Computed values

monolayer of MoS2, then modified (S replaced by Cl: 1.4 per nm²), recoil ejection of Cl from the surface, kick along the outward normal to the Cl atom, which has 3 Cl-Mo bonds to the surface and is outermost, 1.40 nm² cell at 0 K, one trajectory after a recoil of 3.066 eV | r2SCAN molecular dynamics (remark: the fragment may still share charge with the slab where its flight was stopped) | rise of the Cl (at 14.46 fs) 0.57 Å | rise of the Cl (at 27.32 fs) 1.01 Å | rise of the Cl (at 44.92 fs) 1.54 Å | rise of the Cl (at 65.51 fs) 2.07 Å | rise of the Cl (at 85.65 fs) 2.51 Å | rise of the Cl (at 115.37 fs) 3.07 Å
initially adsorbate-free Mo(100) slab with Cl added at an areal density of 7.6 nm⁻², recoil ejection of Cl from the surface, 4.761 eV Cl recoil perpendicular to and away from the surface, outermost site, 2 Cl–Mo surface bonds, cell area 0.79 nm², 0 K, one run | r2SCAN molecular dynamics | rise of the Cl (at 10.32 fs) 0.51 Å | rise of the Cl (at 22.79 fs) 1.04 Å | rise of the Cl (at 37.9 fs) 1.57 Å | rise of the Cl (at 53.11 fs) 2.01 Å | rise of the Cl (at 74.75 fs) 2.55 Å